Simulation summary

According to r2SCAN on HSE06 geometries, C incorporated on the O sublattice (CO) in monoclinic HfZrO4 in Pc, No. 7 (polar orthorhombic phase, Hf and Zr in alternate (001) planes, charge +1, spin 1/2, on the O site with 2 Hf and 2 Zr at a mean 2.19 Å, about C1 symmetry, nucleus: Hf with 6 O at 2.02 to 2.36 Å and 1 C at 2.53 Å, 2.53 Å from the atom with the most spin) (remark: this charge is never the stable one; the isotropic part lacks core polarization) has a ¹⁷⁷Hf Fermi contact hyperfine interaction of 26.6 MHz and a ¹⁷⁷Hf dipolar HFC A_dip (A∥ = A_iso + 2A_dip) of 6.54 MHz.
At the HSE level, Ta incorporated on the Hf sublattice (TaHf) in monoclinic HfO2 in P2_1/c, No. 14 (charge 0, spin 1/2, about C1 symmetry, nucleus: Hf with 7 O at 2.04 to 2.26 Å, 3.29 Å from the atom with the most spin) (remark: hardly checked against measurements for such a metal; the isotropic part lacks core polarization) shows a ¹⁷⁷Hf Fermi contact hyperfine interaction of 7.05 MHz and a ¹⁷⁷Hf dipolar HFC A_dip (A∥ = A_iso + 2A_dip) of 0.26 MHz.